First-principles data

| compound | symmetry | case | theory | remark | change in formation energy at -2% biaxial strain in the (001) plane in the most favourable orientation (charge 0) [meV] |
|---|---|---|---|---|---|
| C | Fd-3m, cubic | V_C-B_C, charge-state-specific ground-state geometry | DFT-HSE06 | it may have changed its form | -24 |